crystal	symmetry	method	magnetic moment [Bohr magnetons per atom]
WSeS (tungsten sulfoselenide)	Pc	vdW-DF3-opt2	0.00
Mg2In2SeS4	P-3m1	r2SCAN+rVV10	0.00
La3AlS6	Cmc21	HSE06	0.00
Fe2Ti3O8	P43212	r2SCAN+U	0.00
NbOF3 (niobium oxytrifluoride)	Cmcm	r2SCAN+rVV10	0.00
Sr3Cl2F4	I4/mmm	r2SCAN	0.00
In2WO6	P42/mnm	LDA	0.00
ZrNi2Cd3	Fd-3m	r2SCAN	0.00
Sn3GeO8	P2/m	r2SCAN	0.00
Be2GaVN4	I-42m	r2SCAN	0.00
RuAsP3	P1	r2SCAN+rVV10	0.00
TiV9O10	C2/c	r2SCAN+U	0.05
Ag8Cu7Al16RhS32	P-42m	r2SCANh	0.03
Mg31SnTe24S8	Cm	HSEsol	0.00
MoTe2O7	P21/c	r2SCAN+rVV10	0.00
Ge2MoN4	P-6m2	r2SCAN	0.00